Compound & Space group & System & Theory & Remark & Surface energy σ [J m-2] \\
\hline
orthorhombic Rb16CuHg7F32 & Pmmm & (201) slab & DFT (r2SCAN) & - & 0.3 \\
palmierite-type Ba3V2O8 & - & (01-18) slab & DFT (r2SCAN) & - & 0.7 \\
TiNb4Mo3 & Pmmm & (001) surface & DFT (r2SCAN) & - & 2.5 \\
Y3Pt4Ga7 & C2/m & (001) surface & r2SCAN+rVV10 & - & 1.4 \\
orthorhombic CsSrCl3 & Pnma & (001) slab & r2SCAN+rVV10 & - & 0.3 \\
monoclinic HfTi3N & C2/m & (001) slab & DFT (r2SCAN) & - & 1.9 \\
orthorhombic ordered TiGe0.25Si1.75 & I2_12_12_1 & (012) slab & DFT (r2SCAN) & - & 1.9 \\
Hf3TiN2 & Amm2 & (010) surface & DFT (r2SCAN) & - & 2.5 \\
monoclinic Th2NiRu & P2_1/m & (20-1) slab, non-spin-polarized & DFT (r2SCAN) & - & 1.2 \\
orthorhombic MgAu14In & Amm2 & (111) slab & DFT (r2SCAN) & - & 0.9 \\
Y2In3 & P4/mbm & (310) surface & DFT (r2SCAN) & - & 0.9 \\
tetragonal Pt3Ga & P4/mbm & (100) slab & DFT (r2SCAN) & - & 1.9 \\
tetragonal Ag2HgGeSe4 & I-42m & (101) slab & r2SCAN+rVV10 & - & 0.4 \\
orthorhombic Nb5Ru & Cmmm & (111) slab & DFT (r2SCAN) & - & 2.7 \\
Mo6Fe7 & R-3m & (10-11) surface & DFT (r2SCAN) & - & 2.8 \\
YMg10Ag2 & Fmmm & (011) surface & DFT (r2SCAN) & - & 0.9 \\
tetragonal ErPt2Cu & P4/mmm & (100) slab & DFT (r2SCAN) & - & 1.7 \\
half-Heusler HfNiSn & F-43m & (210) surface, no spin & DFT (r2SCAN) & may be polar & 2.2 \\
Mg4PdGa & F-43m & (100) surface & DFT (r2SCAN) & - & 1.0 \\
hexagonal CaZnSi & P6_3/mmc & (10-12) slab & DFT (r2SCAN) & - & 1.1 \\
La5IrPb2 & Pbam & (100) surface & r2SCAN+rVV10 & - & 0.9 \\
monoclinic Cu2ZnGeSeS3 & Cm & (001) slab & DFT (r2SCAN) & may be polar & 1.1 \\
tetragonal Cu8As & I4/mmm & (301) slab & DFT (r2SCAN) & - & 1.2 \\
Ag2MgSiSe4 & I-42m & (101) surface & r2SCAN+rVV10 & perhaps lowered by a distortion & 0.5 \\
Mg7Ta16AsO48 & Fmmm & (111) surface & DFT (r2SCAN) & - & 1.4 \\
tetragonal Rb16PbHg7F32 & P4/mmm & (210) slab & DFT (r2SCAN) & perhaps lowered by a distortion & 0.2 \\
tetragonal GaVO4 & I-4 & (110) slab & DFT (r2SCAN) & may be polar & 0.9 \\
monoclinic CdAu4Ge2S7 & Cc & (11-1) slab & DFT (r2SCAN) & may be polar & 0.2 \\
vasilite (Pd16S7) & - & (211) slab & DFT (r2SCAN) & - & 1.1 \\
monoclinic Cs16CaHg7I8Br24 & Cm & (001) slab & DFT (r2SCAN) & - & 0.1 \\
rhombohedral Mo6Ni7 & R-3m & (11-26) slab & DFT (r2SCAN) & - & 2.9 \\
TlBrCl & Fmm2 & (110) surface & r2SCAN+rVV10 & perhaps lowered by a distortion & 0.1 \\